{"formula": "InGaO₃ II", "xc": "r²SCAN", "Frohlich mass (hole) [m_e]": 2.5, "Frohlich mass (electron) [m_e]": 0.23}
{"formula": "alpha-Mg₂C₃", "xc": "r²SCAN", "Frohlich mass (hole) [m_e]": 1.8, "Frohlich mass (electron) [m_e]": 0.65}